Ta2ZrC3 (space group Immm, orthorhombic) by PBE → calculated bandgap energy 0.00 eV
BiAlW (space group I4mm, tetragonal), neutral missing Al atom (v(Al)), relative to the pure elements, supercell of 27 atoms by PET-OMat-S (machine-learned potential) → energy of formation 0.97 eV
AlIn4P2As3 (space group Cm, monoclinic) by PBE0 → calculated bandgap energy 1.75 eV
Al3GaO6 (space group Cm) by PBEsol → ρ_calc 4.238 g/cm^3, average nearest-neighbor distance 1.818 Å, lattice constant a 11.92 Å, length of lattice vector b 2.942 Å, c 5.685 Å, cell angle beta (conventional cell) 104.1 degrees
GeSi4C(010) surface (space group Imm2, orthorhombic), thickness t = 5.5 Å by revPBE → near-Fermi-level density of states (DOS, window half-width ≈ 0.2 eV) 0.343 states/eV per atom
rock-salt zinc oxide (space group Fm-3m, cubic) by r2SCAN → lattice constant a 4.278 Å [observed: a = 4.28 Å (rock-salt (NaCl), metastable, retained after pressure release, energy-dispersive X-ray diffraction)]
ordered GaSe0.5S0.5 (space group P3m1, trigonal), neutral S-on-Se antisite defect (S(Se)) (site 1 of 2), 32-atom supercell by PBE+D3(BJ) → mean radial displacement of the defect's first coordination shell (positive outward) -0.030 Å, maximum change in position of a host atom 0.030 Å
wurtzite cadmium telluride(11-20) surface, thickness t = 9.2 Å by PBEsol → surface formation energy 0.23 J m⁻²